Relaxed structures from a DFT study of a regular Si-Si bond near the interface of SiO2 on relaxed Si0.25Ge0.75(001)

They can include metastable forms and reference structures, such as a clean host or a free molecule. Learned potentials proposed many of the starting structures, and made any amorphous part.

A reaction's end (FGe70H5O72Si66), relaxed in HSE06:
214
Lattice="11.2212 0 0 0 11.2212 0 0.0683 0.5976 30.4881" pbc="T T T"
O 10.641 5.52 0.071
H 2.673 8.461 0.053
O 11.134 0.332 0.371
Ge 6.645 1.232 0.476
Si 4.409 4.842 0.529
Ge 1.617 7.47 0.529
O 5.446 9.31 0.46
O 3.605 11.085 0.466
Si 1 1.474 0.809
Si 7.094 6.596 0.834
Si 10.059 10.411 0.845
Si 9.718 4.489 0.912
H 6.144 5.431 1.111
Si 5.909 8.416 1.748
Si 2.792 0.386 1.82
Ge 5.605 3.056 1.826
Ge 2.722 5.797 1.935
Ge 8.307 0.239 2.021
Ge 0.088 8.712 1.995
Ge 11.082 3.006 2.126
Ge 8.565 5.794 2.427
Ge 4.277 7.249 3.232
Ge 4.198 1.668 3.303
Ge 7.055 9.863 3.349
Ge 1.599 10.07 3.328
Ge 1.393 4.394 3.429
Ge 9.694 1.607 3.521
Ge 7.023 4.262 3.499
Ge 9.977 7.352 3.547
Ge 5.594 0.136 4.688
Si 2.934 8.638 4.727
Ge 0.039 0.165 4.755
Si 2.843 3.019 4.774
Ge 5.585 5.782 4.752
Si 8.415 2.993 4.949
Ge 0.059 5.811 4.889
Si 8.486 8.657 4.858
Ge 1.442 1.616 6.145
Ge 7.06 7.195 6.141
Si 4.236 10.002 6.142
Ge 7.008 1.531 6.183
Si 4.202 4.395 6.16
Si 9.831 4.402 6.221
Ge 1.529 7.255 6.166
Si 9.871 10.015 6.192
Ge 2.848 0.17 7.546
Ge 5.638 8.627 7.534
Ge 8.475 0.166 7.583
Ge 0.026 3.008 7.57
Ge 5.599 2.989 7.551
Ge 2.867 5.794 7.582
Ge 8.445 5.79 7.591
Ge 0.045 8.619 7.571
Ge 4.21 1.599 9.004
Ge 9.852 1.602 9.005
Ge 1.449 4.383 8.998
Ge 7.05 4.354 8.997
Ge 4.249 7.225 8.991
Ge 9.838 7.217 9.004
Ge 1.464 9.994 9.013
Ge 7.063 9.98 8.992
Si 2.848 3.012 10.395
Si 8.476 2.992 10.388
Ge 5.622 5.775 10.391
Ge 11.223 5.758 10.399
Si 2.867 8.603 10.398
Si 8.441 8.611 10.39
Ge 0.033 11.396 10.422
Ge 5.644 11.397 10.399
Si 9.813 9.977 11.738
Ge 1.473 1.629 11.801
Ge 7.089 1.614 11.787
Si 9.829 4.347 11.777
Si 4.215 4.383 11.764
Ge 1.459 7.171 11.756
Ge 7.043 7.201 11.774
Si 4.248 9.979 11.756
Ge 8.433 5.738 13.144
Ge 11.185 8.556 13.083
Ge 11.246 3.025 13.215
Ge 5.66 3.068 13.153
Ge 2.83 5.728 13.202
Ge 5.593 8.586 13.189
Ge 2.916 11.398 13.151
Ge 8.489 11.376 13.179
Ge 1.399 9.966 14.414
Ge 4.349 1.617 14.573
Ge 9.846 1.611 14.627
Ge 9.844 7.102 14.552
Ge 4.143 7.199 14.635
Ge 7.096 9.927 14.577
Ge 1.452 4.356 14.725
Ge 7.005 4.468 14.676
Si 8.515 8.533 15.931
Si 2.662 8.603 15.918
Ge 0.09 11.356 15.937
Si 2.889 2.879 16.031
Si 8.432 3.023 15.98
Ge 5.765 11.375 15.988
Ge 11.243 5.826 16.131
Ge 5.572 5.923 16.134
Ge 3.775 10.382 17.019
Si 2.048 0.87 17.106
Si 10.318 9.525 17.1
Si 7.22 1.557 17.334
Si 0.831 7.843 17.256
Si 4.269 4.296 17.368
Si 7.074 7.378 17.425
Ge 9.916 4.202 17.477
H 10.938 3.155 17.948
O 8.413 0.916 18.295
O 7.757 6.257 18.373
Si 5.544 2.665 18.524
O 3.302 5.073 18.485
O 6.509 8.53 18.462
H 3.978 10.026 18.49
O 9.901 9.965 18.633
O 1.859 0.819 18.763
O 4.359 1.608 18.95
O 1.011 7.706 18.905
Si 8.889 5.483 19.222
Si 9.012 11.091 19.375
O 0.903 5.22 19.64
Si 2.929 1.588 19.703
Si 2.391 4.625 19.747
O 2.287 3.045 19.847
O 9.946 6.588 19.776
O 6.216 3.163 19.908
Si 0.324 6.696 19.968
Si 6.669 9.149 19.951
O 7.719 10.368 20.031
O 9.967 0.614 20.473
O 8.156 4.799 20.504
O 5.223 9.683 20.476
Si 6.712 4.24 20.98
O 5.597 5.406 21.043
O 7.158 8.008 21.007
O 2.998 5.126 21.142
O 3.189 0.987 21.162
O 4 7.5 21.259
O 0.659 7.137 21.478
Si 4.238 5.966 21.695
Si 4.434 8.986 21.715
Si 10.569 11.468 21.942
O 3.129 9.812 22.158
O 10.054 9.963 22.184
O 0.959 11.443 22.164
Si 2.565 11.324 22.348
O 6.843 3.462 22.374
Si 6.939 7.996 22.614
O 5.545 8.798 22.906
O 9.941 1.252 23.033
Si 0.487 6.882 23.059
O 6.886 6.484 23.166
O 4.22 5.811 23.3
O 10.969 5.482 23.368
O 8.153 8.674 23.383
Si 9.67 9.143 23.506
O 10.762 7.999 23.715
O 3.116 0.601 23.784
O 1.909 6.927 23.801
Si 6.572 3.021 23.897
O 5.211 2.178 24.064
O 7.734 1.993 24.334
Si 9.342 1.95 24.356
O 9.861 3.452 24.392
Si 3.204 6.263 24.477
Si 10.116 4.998 24.652
Si 7.151 5.907 24.66
O 6.561 4.398 24.768
O 9.674 10.054 24.801
Si 4.096 1.32 24.856
O 8.748 5.829 24.852
O 2.852 4.957 25.34
O 3.904 7.375 25.409
O 9.804 1.208 25.718
O 3.188 2.371 25.67
O 6.489 6.95 25.718
O 4.756 11.508 25.934
O 10.966 5.18 26.004
Si 10.22 10.901 26.017
O 0.611 10.776 26.134
Si 3.269 3.806 26.381
Si 5.139 7.532 26.441
O 5.18 9.088 26.908
O 4.737 4.06 27.01
Si 4.5 10.536 27.223
O 9.573 10.303 27.375
O 2.893 10.42 27.392
Si 1.419 11.026 27.518
O 2.251 3.816 27.612
Si 10.753 5.104 27.594
O 4.905 6.583 27.727
O 1.333 1.377 27.824
O 9.243 5.564 27.978
O 10.995 3.588 28.143
Si 5.21 5.061 28.187
O 0.602 6.142 28.244
Si 1.215 2.874 28.387
O 6.79 4.829 28.431
O 5.043 11.138 28.647
Si 10.292 9.76 28.715
O 0.628 10.236 28.69
O 10.331 8.163 28.884
Si 8.097 5.476 29.112
Si 0.196 7.103 29.49
O 4.417 4.692 29.556
H 7.445 2.326 29.719
O 7.667 6.922 29.764
O 1.577 2.844 29.953
O 9.49 10.394 29.959
O 8.663 4.53 30.321
Si 5.121 11.335 30.279
F 4.658 6.965 30.389
